Computed values

GGA-PBEsol gives Au-site Cd (CdAu) in NiAu₄Cu₂ [I4/mmm] (25% Cd doping) a density of states within about 0.4 eV of the Fermi energy of 0.433 states/eV per atom.
r²SCAN gives a neutral Mo-on-W antisite in WMo3N2 [P-4m2] (24-atom cell) a density of states within about 0.4 eV of the Fermi energy of 0.581 states/eV per atom.
GGA-PBEsol gives BaSrPt [P3m1] a density of states within about 0.4 eV of the Fermi energy of 0.476 states/eV per atom.
r²SCAN gives a neutral Zn vacancy defect (VZn) (site 2 of 2) in CuZn₂GaSe₄ [R3m] (simulation box of 32 atoms) (remark: doubtful: the average over energy may be far from the value at the Fermi level itself, and can even change the other way) a density of states within about 0.4 eV of the Fermi energy of 0.147 states/eV per atom.
r2SCAN+SOC predicts that MgLaZnIn₂ [I4̄m2] has a density of states within about 0.4 eV of the Fermi energy of 0.322 states/eV per atom.
LAK gives Se substituting for S in Ti5As2S [Pbam] (1 in 4) a density of states within about 0.4 eV of the Fermi energy of 0.655 states/eV per atom.
mBEEF predicts that Re substituting for Sc in rock-salt ScS [Fm-3m] (1 in 16) has a density of states within about 0.4 eV of the Fermi energy of 0.496 states/eV per atom.
r²SCAN predicts that vanadium-site Ir (Ir_V) in D022 VPt₃ [I4/mmm] (12.5% Ir doping) has a density of states within about 0.4 eV of the Fermi energy of 0.847 states/eV per atom, a spin polarization around the Fermi energy of 28.06 %, a net μ_spin per cell of 6.208 μ_B and a largest atomic spin magnetic moment of 1.492 μ_B.
GGA-PBEsol gives Cr substituting for Mn in Heusler Co2MnGa [Fm-3m] (1 in 8) a density of states within about 0.4 eV of the Fermi energy of 0.748 states/eV per atom, a spin polarization around the Fermi energy of 62.16 %, a net μ_spin per cell of 31.5 μ_B and a largest atomic spin magnetic moment of 2.608 μ_B.
HSE predicts that B-site N (NB) in AlB2-type NbB₂ [P6/mmm] (site fraction 1/16) has a density of states within about 0.4 eV of the Fermi energy of 0.313 states/eV per atom.
HSE gives Sb-site As (AsSb) (4-fold site) in BaPd₂Sb₂ [P4/nmm] (site fraction 1/12) a density of states within about 0.4 eV of the Fermi energy of 0.430 states/eV per atom.
r2SCAN+SOC gives a neutral Ge interstitial (Geᵢ) in Ca₃In₄Ge₂ [P31m] (simulation box of 27 atoms) a density of states within about 0.4 eV of the Fermi energy of 0.337 states/eV per atom.
r2SCAN+rVV10 gives Ni₂In₃ [P3̄m1] a density of states within about 0.4 eV of the Fermi energy of 0.333 states/eV per atom.
OFR2 gives Ni-site Co (CoNi) in ScNi₄Ga [F4̄3m] (site fraction 1/16) a density of states within about 0.4 eV of the Fermi energy of 0.799 states/eV per atom.
DFT-LDA predicts that a neutral Ir vacancy defect (VIr) in CaFeIrP₂ [I4̄m2] (simulation box of 25 atoms) has a density of states within about 0.4 eV of the Fermi energy of 0.507 states/eV per atom.
HSE predicts that Sc₈As₃PTe₃ [R3̄m] has a density of states within about 0.4 eV of the Fermi energy of 0.423 states/eV per atom.
r²SCAN predicts that a neutral Pt vacancy defect (VPt) in YPt₂Ge [P6₃/mmc] (simulation box of 32 atoms) has a density of states within about 0.4 eV of the Fermi energy of 0.396 states/eV per atom.
HSE gives PtNi₃Al₄ [I4/mmm] a density of states within about 0.4 eV of the Fermi energy of 0.298 states/eV per atom.
MS-B86bl gives Ti-site Na (NaTi) in B11 TiAu [P4/nmm] (12.5% Na doping) a density of states within about 0.4 eV of the Fermi energy of 0.834 states/eV per atom.
HSE gives Sb-site Ge (GeSb) (site 2 of 4) in In₃Ga₂PSb₄ [R3m] (site fraction 1/16) a density of states within about 0.4 eV of the Fermi energy of 0.116 states/eV per atom.
HSE gives N-site O (ON) (site 1 of 5) in Ga₃Al₃N₅Sb [P3m1] (5% O doping) a density of states within about 0.4 eV of the Fermi energy of 0.069 states/eV per atom.
r2SCAN+D3(BJ) gives Ge-site Sn (SnGe) in Ti₄GeN₂ [Cmcm] (site fraction 1/6) a density of states within about 0.4 eV of the Fermi energy of 0.473 states/eV per atom.
GGA-PBEsol predicts that In-site Ga (GaIn) in Mg₂TiRh₄In [P4/mmm] (site fraction 1/4) has a density of states within about 0.4 eV of the Fermi energy of 0.276 states/eV per atom.
HSE predicts that a neutral N vacancy defect (VN) (next to 3 Cr and 3 W) in W₂MoCrN₄ [P6̄m2] (simulation box of 32 atoms) has a density of states within about 0.4 eV of the Fermi energy of 0.326 states/eV per atom.